- orthorhombic intermetallic MnReAl10 (Imm2, #44): DFT-PBEsol energy of formation -0.16 eV per atom
- Li2InYSe4 (P2/m): DFT-PBEsol energy of formation -1.25 eV per atom
- Ca4TaSbN6 (C2): PET-OMat-S+D3(BJ) (machine-learned potential) energy of formation -1.02 eV per atom
- tetragonal intermetallic PdRh2Ga3 (P4/mmm, #123): DFT-HSE06 energy of formation -0.85 eV per atom
- trigonal LiIrS2 (lithium iridium sulfide) (P-3m1, #164): DFT-PBEsol energy of formation -0.81 eV per atom
- trigonal intermetallic LaAu2ZnAl2 (P-3m1, #164): SevenNet-0 (machine-learned potential) energy of formation -0.61 eV per atom
- monoclinic Mg2NbN3 (magnesium niobium nitride) (C2/c, #15): DFT-HSE06 energy of formation -1.10 eV per atom
- tetragonal Y2GaSi2 (yttrium gallium silicide) (P4/mbm, #127): DFT-PBEsol energy of formation -0.77 eV per atom
- rhombohedral intermetallic NiAu2In4 (R-3m, #166): DFT-HSE06 energy of formation -0.19 eV per atom
- hexagonal WSe2 (tungsten diselenide) (P63mc, #186): r2SCAN+D3(BJ) energy of formation -0.61 eV per atom [observed: WSe2 (P63/mmc): formation enthalpy = -185.5 kJ/mol (powder, 298.15 K, fluorine combustion calorimetry)]
- Ti2MnVPt4 (Cmmm): DFT-r2SCAN energy of formation -0.84 eV per atom
- cubic intermetallic ScRhPdCd (F-43m, #216): DFT-HSE06 energy of formation -0.86 eV per atom